First-principles data

With r²SCAN, we obtain for MgAl2Ge2 in P-3m1, no. 164 a ΔE_f of -0.13 eV atom⁻¹.

Calculations on KBaCoH6 in F-43m, no. 216 with r²SCAN yield a ΔE_f of -0.47 eV atom⁻¹.

With r²SCAN, we obtain for Ti6ON2 in P-31m, no. 162 a ΔE_f of -1.62 eV atom⁻¹.

With r²SCAN, we obtain for LaPt2 in Cmmm a ΔE_f of -1.10 eV atom⁻¹.

Calculations on Pd3Bi2S2 in I213, no. 199 with r²SCAN yield a ΔE_f of -0.39 eV atom⁻¹.

Calculations on wolframite-type magnesium tungstate with r2SCAN+U yield a ΔE_f of -2.60 eV atom⁻¹. When it is measured, the formation enthalpy is -366.3 kcal/mol (298 K).

With r²SCAN, we obtain for Mn3CoP4 in Pm, no. 6 a ΔE_f of -0.55 eV atom⁻¹.

With r²SCAN, we obtain for half-Heusler LiGaSi a ΔE_f of -0.21 eV atom⁻¹.

Calculations on CaNbO4 in P-1, no. 2 with r²SCAN yield a ΔE_f of -2.88 eV atom⁻¹.

With r²SCAN, we obtain for Mg8ZnN6 in Fmmm, no. 69 a ΔE_f of -0.69 eV atom⁻¹.

Calculations on Sr2CaF6 in Immm, no. 71 with r²SCAN yield a ΔE_f of -4.23 eV atom⁻¹.

With r2SCAN+U, we obtain for Ni2O(SO4) in C2/m, no. 12 a ΔE_f of -1.38 eV atom⁻¹.